crystal & space group & case & method & remark & result \\
\hline
β-Si₃N₄(0001) surface with 6.0 NH₂ and 6.0 NH groups per nm² & - & surface N atom (bonded to Si, and to Mo of the adsorbate; accepting an H bond from N; level with the adsorbate-free surface's top heavy atom) beside the adsorbed product of the step N-H* + MoCl5 → N-MoCl4* + HCl, at a coverage of 0.67/nm² & r²SCAN+rVV10 & the product may have lower forms & bond length d(N-Si) 1.75 Å; N–Mo bond length to the adsorbate 1.72 Å; d(H···A) of the H-bond accepted from N 1.91 Å \\
gaseous (bis(trimethylsilyl)amido)diethylindium (InEt2(hmds)) & - & N atom (bonded to 2 Si and In), isolated gas-phase molecule & r²SCAN+rVV10 & - & bond length d(N-Si) 1.71 Å; bond length d(N-In) 2.12 Å \\
4H-SiC & - & Nᵢ–Cl_C complex, 4H polytype, charge state -1, point group Cs & PBEsol at r²SCAN's lattice & further local modes may be missing & minimum N-Si bond distance at the defect site 1.771 Å \\
α-quartz SiO2 & P3221 & As on Si's site next to N on O's site, charge +1, C1 symmetry & HSE06 at r²SCAN's lattice & - & N-Si bond distance at the defect site 1.764 Å \\